DFT results

Cd2OF2 [Cc]; the Wannier-Mott model (on r2SCAN's masses and permittivity); Wannier-Mott exciton binding energy: 0.318 eV; effective Bohr radius of the Mott-Wannier exciton: 6.7 angstrom
NbSbO4 [Cc]; the Wannier-Mott model (on r2SCAN's masses and permittivity); Wannier-Mott exciton binding energy: 0.258 eV; effective Bohr radius of the Mott-Wannier exciton: 4.9 angstrom
GaSe [C2/m]; the Wannier-Mott model (on r2SCAN's masses and permittivity); Wannier-Mott exciton binding energy: 0.084 eV; effective Bohr radius of the Mott-Wannier exciton: 13.7 angstrom
wulfenite (PbMoO4) [I41/a]; the Wannier-Mott model (on r2SCAN's masses and permittivity); Wannier-Mott exciton binding energy: 0.300 eV; effective Bohr radius of the Mott-Wannier exciton: 4.8 angstrom
Zn2OF2 [C2/c]; the Wannier-Mott model (on r2SCAN's masses and permittivity); Wannier-Mott exciton binding energy: 0.382 eV; effective Bohr radius of the Mott-Wannier exciton: 6.2 angstrom
CuGaBr2Cl2 [C2]; the Wannier-Mott model (on r2SCAN's masses and permittivity); Wannier-Mott exciton binding energy: 0.452 eV; effective Bohr radius of the Mott-Wannier exciton: 4.6 angstrom
Ge2ON2 [Cmc21]; the Wannier-Mott model (on r2SCAN's masses and permittivity); Wannier-Mott exciton binding energy: 0.293 eV; effective Bohr radius of the Mott-Wannier exciton: 6.4 angstrom
KH [Fm-3m]; the Wannier-Mott model (on r2SCAN's masses and permittivity); Wannier-Mott exciton binding energy: 0.749 eV; effective Bohr radius of the Mott-Wannier exciton: 3.7 angstrom
UO3 [P63/mmc]; the Wannier-Mott model (on r2SCAN's masses and permittivity); Wannier-Mott exciton binding energy: 0.208 eV; effective Bohr radius of the Mott-Wannier exciton: 3.9 angstrom
CdIn2P3H3Se [Cmc21]; the Wannier-Mott model (on r2SCAN's masses and permittivity); Wannier-Mott exciton binding energy: 0.046 eV; effective Bohr radius of the Mott-Wannier exciton: 25.8 angstrom
CHAsO [P3m1]; the Wannier-Mott model (on r2SCAN's masses and permittivity); Wannier-Mott exciton binding energy: 0.117 eV; effective Bohr radius of the Mott-Wannier exciton: 12.1 angstrom
InCl [Cmcm]; the Wannier-Mott model (on r2SCAN's masses and permittivity); Wannier-Mott exciton binding energy: 0.083 eV; effective Bohr radius of the Mott-Wannier exciton: 14.4 angstrom